DFT results

At the r2SCAN+rVV10 level, a free-standing (111) slab of monoclinic (P21/c) HfO₂ with 5 cation layers (with 4 adsorbed H₂O per face in a 49 Å² surface unit cell) (remark: not checked against measurements) shows an energy relative to the bulk monoclinic (P21/c) phase and free H2O at 0 K of -47.2 meV per cation.